| compound | space group | system | theory | remark | result | experimental value |
|---|---|---|---|---|---|---|
| Ti₂WC₃ | P6₃/mmc | - | r²SCAN | - | E_form -0.74 eV per atom | - |
| CuCrO4 | Imma | - | r²SCAN+U+rVV10 | - | atomic volume 11.6 Å3/atom | - |
| Mg₁₂As₃N₅ | Ia3̄d | - | r²SCAN+rVV10 | - | modulus of rigidity 53 GPa; Young modulus 130 GPa | - |
| Ca₂ZnMn₂(CN₂)₅ | C2/m | - | r²SCANh | - | site magnetic moment (max.) 4.23 μ_B; magnetisation μ_0M 0.00 T; energy by which FM order is favored over the best competing order -22 meV per magnetic atom | - |
| YAg₈Al₄ | I4/mmm | - | r²SCAN | - | atomic volume 17.6 Å3/atom | - |
| HfInB | P-3m1 | - | r²SCAN | - | E_form -0.58 eV per atom | - |
| NaAcTeSe | R3m | - | r²SCAN+rVV10 | - | E_form -1.82 eV per atom | - |
| SiO₂ | Im3̄m | - | r²SCAN | - | high-frequency dielectric constant ε_∞ (r2SCAN) 1.81 | SiO2 (amorphous): electronic permittivity 2.15 (high-frequency dielectric constant) |
| Mg₆Rh | Cmcm | (111)-oriented surface | r²SCAN | - | work function φ 3.75 eV | - |
| Y₂NiCrO₆ | P2₁/c | element: O | r²SCAN+U | - | surface oxygen vacancy formation energy 1.71 eV | - |
| LaMnSi | P4/nmm | (001)-oriented surface | RPBE | on (001), next to La, Mn and Si | RPBE energy of N₂ fragments coadsorbed on neighboring sites -0.81 eV | - |
| Sr₄YBiSe₄ | I4/m | - | r²SCANh | - | theoretical band-gap energy 1.74 eV | - |
| K₃HgInTeS₃ | P2₁/c | - | HSE06 with spin-orbit coupling | - | Rashba contribution to the spin texture at the conduction band edge (HSE06) 0.00 %; valence-band-edge valley splitting calculated with HSE06 0.000 meV; difference between the minimum direct gap and the fundamental gap (HSE06+SOC) 0.00 eV | - |
| Si₃O₃(PO₄)₂ | P1 | (100)-oriented surface | r²SCAN+rVV10 | may be polar | surface energy 1.62 J/m^2 | - |
| BeSi₄O₉ | C2 | - | HSE06 | - | E_form -2.90 eV per atom | - |
| Li₂BeSiSe₄ | I4̄ | (100)-oriented surface | r²SCAN | - | surface energy 0.46 J/m^2 | - |